First-principles data

PBEsol+D3(BJ) run on GaAl3N4 (gallium aluminum nitride) in P-4m2, -3.6% biaxial strain in the (110) plane (remark: doubtful) finished: direction-averaged hole mass mh (harmonic mean) = 0.954 mₑ
GGA-PBE run on ZrMoO5 (zirconium molybdenum oxide) in Pm, -1% biaxial strain in the (010) plane finished: direction-averaged hole mass mh (harmonic mean) = 1.891 mₑ
PBE+D3 run on Mg2HgZnTe4 (magnesium mercury zinc telluride) in Cm finished: direction-averaged hole mass mh (harmonic mean) = 0.309 mₑ
r²SCAN run on InAl2N3 (indium aluminum nitride) in Cmc2_1, -1.5% uniaxial strain along [001] (remark: doubtful) finished: direction-averaged hole mass mh (harmonic mean) = 0.787 mₑ
PBE+D3(BJ) run on Al6 As3 P2 Sb1 in Cm, +1.6% uniaxial strain along [001] finished: direction-averaged hole mass mh (harmonic mean) = 0.282 mₑ
r²SCAN run on Ge3 O8 Ti1 in Immm finished: direction-averaged hole mass mh (harmonic mean) = 1.526 mₑ
r2SCAN+D3(BJ) run on Bi2O3 (bismuth oxide) in Fd-3m finished: direction-averaged hole mass mh (harmonic mean) = 3.230 mₑ
GGA-PBE run on spinel CdCr2S4 in Fd-3m, +2.25% biaxial strain in the (001) plane, other dimensions held (remark: doubtful) finished: direction-averaged hole mass mh (harmonic mean) = 1.818 mₑ
GGA-PBEsol run on Y4AlN5 in R-3m (remark: doubtful: the gap is so narrow that the bands may be inverted) finished: direction-averaged hole mass mh (harmonic mean) = 0.400 mₑ
GGA-PBEsol run on Pb2HfTiO6 in Pmm2 (remark: doubtful) finished: direction-averaged hole mass mh (harmonic mean) = 0.531 mₑ
WC run on As1 I1 Zn2 in R3m (remark: doubtful: the gap is so narrow that the bands may be inverted) finished: direction-averaged hole mass mh (harmonic mean) = 0.114 mₑ
r2SCAN+rVV10 run on WMo3Te8 (tungsten molybdenum telluride) in Pmm2, +0.8% biaxial strain in the (010) plane finished: direction-averaged hole mass mh (harmonic mean) = 1.278 mₑ